Calculated properties

Q: What does DFT-LDA give for cubic BaTiO3 (space group Pm-3m) (at 4 GPa, started as Pm-3m)?
A: The Hill-averaged shear modulus GH is 137.4 GPa, the polycrystalline Young's modulus (Hill) is 340.1 GPa, the second-order elastic constant C11 is 393.7 GPa, the second-order elastic constant C12 is 127.3 GPa and the second-order elastic constant C44 is 140.2 GPa.
In the lab, BaTiO3 (cubic, Pm-3m) at ambient pressure shows a Young's modulus of 120 GPa (ceramic, above Tc), a C11 of 214 GPa, a C12 of 140 GPa and a C44 of 108 GPa (single crystal, paraelectric phase). In the lab, BaTiO3 (tetragonal, P4mm) at ambient pressure shows a shear modulus of 67 GPa (polycrystal, 293 K, isotropic average from single-crystal data).

Q: What does GGA-PBE give for In3GaSb4 (space group Cm)?
A: The average Sb-site bond length (4 nearest neighbors) is 2.830 Å.

Q: What does PET-OMat-S (machine-learned potential) give for CsCl-type RuSi (space group Pm-3m) (+1.2% shear strain between [001] and [110]) (remark: without LO-TO splitting)?
A: The ω_max(Γ) is 245 cm-1.

Q: What does LDA (VWN) give for PtCo₃SnS₂ (space group No. 166) (remark: doubtful)?
A: The electronic DOS in a window of about ±0.2 eV centered on the Fermi energy is 0.937 states/eV per atom and the spin polarisation in the vicinity of the Fermi level is 1.07 %.

Q: What does SevenNet-0 (machine-learned potential) give for Pd₃Sn (space group No. 187) (+2.4% biaxial strain parallel to (0001))?
A: The strain-induced change in total energy is 3.540 meV per atom and the average in-plane stress (tensile positive) is 1.210 GPa.

Task: estimate the r2SCAN meta-GGA result for NiRu (space group No. 123).
Answer: lowest ω_opt(Γ) (< 0 if imaginary) 183.9 cm-1

Q: What does r2SCAN meta-GGA give for ordered In₀.₂₅Ga₀.₇₅Sb (space group No. 160) (remark: doubtful: so small a gap may close between the k-points)?
A: The calculated bandgap energy is 0.02 eV.
Experimentally, In0.25Ga0.75Sb (alloy, F-43m) has a band gap of 0.5 eV (polycrystal, 300 K, electrical and optical).

Q: What does PBE+U give for SrGd₂Ta₂O₉ (space group No. 36)?
A: The mean atomic volume is 14.1 Å3/atom.